## densified amorphous SiO2, one H2 molecule, at one cell's bottleneck, in a ring of 8 Si and 8 O atoms, centred 1.92 Å from the nearest atom of the undisturbed glass, closest contact H to O 2.18 Å
PBE0-D3(BJ) on r²SCAN+rVV10 geometries results
remark: not checked against measurements; the glass is a bond-switching model
barrier to permeation (highest point of the easiest path through the glass, relative to the free gas): 0.55 eV
barrier to diffusion (highest point of the easiest path through the glass, relative to the lowest site): 0.70 eV